Computed values

hexagonal strontium calcium oxide SrCaO$_{2}$ in P$\bar{6}$m2, (11$\bar{2}$0) slab, 5.1-Å-thick slab
functional: GGA-PBEsol
mean nearest-neighbour distance: 2.238 Å
distance between the top and bottom atomic planes of the slab: 3.521 Å
shortest interatomic distance d$_{min}$: 2.151 Å